## Hf5Al2C3 in R-3m, rhombohedral
PBEsol results
calculated density: 10.53 g/cm³
average nearest-neighbour interatomic distance: 2.390 Å
unit cell dimension a: 3.253 Å
cell length c: 50.73 Å
average distance from the Hf site to its first coordination shell: 2.263 Å

## Rb2PtS2 in Immm, orthorhombic, under biaxial strain of +1.5% in the (001) plane
optB88-vdW results
calculated band-gap energy: 1.1 eV

## ZrNbRu2Si2 in Pm, monoclinic, under biaxial strain of +2% in the (010) plane
WC results
density of states within about 0.4 eV of the Fermi energy: 0.723 states/eV per atom

## matlockite-type BaFCl, at a pressure of 1.5 GPa
HSE06@PBE results
calculated band-gap energy: 6.8 eV

## ZrNbSi2 in Pmc2_1, orthorhombic
PET-OMat-S (machine-learned potential) results
bulk modulus B: 157 GPa

## L12 Pt3Ag in Pm-3m
PBE results
bulk modulus B: 196 GPa

## ZrW2TiSi4 in Pm, +1.5% biaxial strain in the (001) plane
WC results
density of states within about 0.2 eV of the Fermi energy: 0.671 states/eV per atom

## FeNiSbBr in P3m1, trigonal
PBEsol results
density of states within about 0.2 eV of the Fermi energy: 1.288 states/eV per atom
mean carrier speed at the Fermi energy: 1.845 10⁵ m/s
DOS spin polarization near EF: -63.61 %
largest single-site spin moment (m_max): 2.120 Bohr magnetons

## NbW3SSe7 in P3m1, trigonal, uniaxially strained by +2% along [1-100]
PBE+D3(BJ) results
elastic strain energy: 4.079 meV atom⁻¹
uniaxial stress (+ tensile, − compressive): 3.389 GPa

## Y2ScGaO6 in R3
r2SCAN results
calculated min. direct gap: 4.985 eV

## ReO3-type WO3
PBE results
bulk modulus B: 232 GPa
expt.: WO3 (P21/c): bulk modulus = 27 GPa

## TiMo2N3 in P-6m2, hexagonal
PET-OMat-S (machine-learned potential) results
lowest zone-centre optic mode frequency (negative when imaginary): 90.77 cm^-1